Simulation summary

According to transition-state theory on rev-vdW-DF2//r2SCAN+rVV10 (no better than guessing on published processes), the initial uptake of Mo(CO)6 with no inhibitor on bare Mo(110) vs. amorphous HfO2 with 6.7 F per nm² (10 Pa precursor partial pressure) (remark: this method missed its lab check on sticking probabilities; first steps on ideal surfaces, not a film's selectivity; one patch of a glass that a learned potential made; the slab has a lower form; this approach missed its lab check on selectivity; uptake on Mo(110) may be too high) has a log₁₀ of the Mo(110)-to-fluorinated HfO2 uptake rate ratio at 150 °C of 14.6, a log₁₀ of the Mo(110)-to-fluorinated HfO2 uptake rate ratio at 250 °C of 12.7 and a log₁₀ of the Mo(110)-to-fluorinated HfO2 uptake rate ratio at 350 °C of 11.4.